DFT results

compound, space group, case, functional, result
Sc4As3Te, Cmmm, "P substituting for Te, 1 in 4", DFT-r2SCAN, "a-axis lattice constant 7.846 Å; b lattice parameter 11.08 Å; c 3.914 Å; doped-site bond distance d_avg, averaged over the 6 nearest neighbours 2.694 Å; change in average atomic volume -1.843 %"
RuAsSe, P2₁, "C substitutional on As (site 1 of 2), on 1 of 12 sublattice sites", DFT-r2SCAN, "a-axis lattice constant 6.115 Å; b lattice parameter 6.060 Å; c 6.181 Å; doped-site bond distance d_avg, averaged over the 4 nearest neighbours 2.285 Å; change in average atomic volume -0.990 %"
Mo3B2, P4/mbm, "As substituting for Mo (6-fold site), 1 in 18", DFT-r2SCAN, "a-axis lattice constant 6.017 Å; c 3.163 Å; doped-site bond distance d_avg, averaged over the 6 nearest neighbours 2.451 Å; change in average atomic volume 0.757 %"
Ni₂Cu₄Al₉, P3̄m1, "Fe substitutional on Ni, on 1 of 6 sublattice sites", DFT-r2SCAN, "a-axis lattice constant 4.085 Å; c 14.72 Å; doped-site bond distance d_avg, averaged over the 11 nearest neighbours 2.526 Å; change in average atomic volume 0.066 %"
W2C, P-31m, "Mg substituting for W, 1 in 18", DFT-r2SCAN, "a-axis lattice constant 5.218 Å; c 4.770 Å; doped-site bond distance d_avg, averaged over the 3 nearest neighbours 2.167 Å; change in average atomic volume 0.288 %"
TiTa5, P21/m, -, DFT-r2SCAN, a-axis lattice constant 5.733 Å; b lattice parameter 4.653 Å; c 8.532 Å
Ca₂AsH, Cmcm, -, DFT-r2SCAN, a-axis lattice constant 4.116 Å; b lattice parameter 12.66 Å; c 6.478 Å
WPd₃, I4/mmm, -, DFT-r2SCAN, a-axis lattice constant 3.854 Å; c 7.991 Å; mass density 14.08 g/cc; average nearest-neighbor distance ⟨dNN⟩ 2.725 Å; closest atom–atom distance 2.725 Å
CrPd6Ga, P4/mmm, "Pt substituting for Pd (next to 4 Cr and 8 Pd), 1 in 24", DFT-PBEsol, "a-axis lattice constant 3.852 Å; c 7.674 Å; doped-site bond distance d_avg, averaged over the 12 nearest neighbours 2.710 Å; change in average atomic volume 0.061 %"
chalcopyrite zinc silicon phosphide, -, "Ti substitutional on Si, on 1 of 10 sublattice sites", DFT-r2SCAN, "a-axis lattice constant 5.386 Å; c 10.55 Å; doped-site bond distance d_avg, averaged over the 4 nearest neighbours 2.371 Å; change in average atomic volume 1.109 %"
Sc₄Sb₃Se, Pmm2, "Te substitutional on Se, on 1 of 4 sublattice sites", DFT-r2SCAN, "a-axis lattice constant 4.110 Å; b lattice parameter 6.832 Å; c 7.136 Å; doped-site bond distance d_avg, averaged over the 6 nearest neighbours 2.987 Å; change in average atomic volume 1.204 %"
Ruddlesden-Popper barium orthostannate, I4/mmm, "C substitutional on O (next to 1 Sn), on 1 of 20 sublattice sites", DFT-HSE06, a-axis lattice constant 4.171 Å; c 13.36 Å; mean shortest interatomic distance from the doping site 2.177 Å; change in average atomic volume 1.656 %
SrSn₂Se₃, C2/m, -, DFT-r2SCAN, a-axis lattice constant 7.490 Å; b lattice parameter 13.02 Å; c 4.333 Å
Ta3Nb3Pt2, R32, -, DFT-r2SCAN, a-axis lattice constant 7.305 Å; c 8.968 Å; mass density 14.57 g/cc; average nearest-neighbor distance ⟨dNN⟩ 2.653 Å; average bond length from Pt to its 12 closest atoms 2.890 Å
MnFePd2Ni4, Pm, "Pt substituting for Pd (site 2 of 4), 12.5% Pt", DFT-PBEsol, "a-axis lattice constant 7.261 Å; b lattice parameter 3.632 Å; c 8.109 Å; doped-site bond distance d_avg, averaged over the 12 nearest neighbours 2.595 Å; change in average atomic volume 0.172 %"
KNaLaTaO₅, P4/nmm, "Mo substitutional on Ta, on 1 of 4 sublattice sites", DFT-HSE06, "a-axis lattice constant 5.796 Å; c 8.295 Å; doped-site bond distance d_avg, averaged over the 5 nearest neighbours 1.909 Å; change in average atomic volume -0.454 %"